DFT results

At the SevenNet-0 (machine-learned potential) level, Hf₂TaNbB₈ in Pmmm, #47 shows a modulus of rigidity (Hill average) of 68.20 GPa, an aggregate Young's modulus Y (VRH) of 188.2 GPa and a maximum zone-centre phonon frequency ω_max of the modelled cell of 660.9 cm-1.

At the rev-vdW-DF2 level, SnGeSSe in P21/m shows a lattice parameter a of 4.299 Å, a cell length b of 3.983 Å, a unit-cell edge length c of 11.31 Å, a volumetric mass density of 5.185 g/cm³, an avg. NN distance r_NN of 2.558 Å and a β angle of the conventional unit cell of 91.03 °.

According to GGA-PBEsol, Sc₃InAl₂N₆ in C2/m, #12 has an atomic volume of 10.5 Å^3/atom.

At the GGA-PBEsol level, the MoSi2-type FeAl₂ (1 0 0) surface (t_film = 8.9 Å) (remark: doubtful) shows a surface energy per unit area of 2.76 J m⁻².

According to AM05, Sr substituting for La in rock-salt LaP in Fm-3m (1 in 16) (remark: doubtful) has a density of states within about 0.4 eV of the Fermi energy of 0.240 states/eV per atom.

At the PBE0@PBE level, Y₄CaCdSe₈ in F4̄3m, #216 shows a calculated band gap of 2.89 eV.

At the GGA-PBEsol level, the AlAs (1 1 0) surface (t_film = 6.0 Å) shows an electron affinity χ of 5.15 eV. When AlAs (F-43m) is measured, the electron affinity is 3.5 eV (300 K).

At the PW91 level, PdGe in P2₁3, #198 shows a calculated band gap of 0.00 eV.